Simulation summary

Formula  Space group  Method  Mass density [g/cm³]  Formation energy with respect to competing phases [meV atom⁻¹]  E_coh [eV per atom]
indium niobium oxide (InNbO3)  #148  r2SCAN+rVV10  5.05  87  5.90
AgCd2AlO4  I-42m  r²SCAN  6.14  92  4.11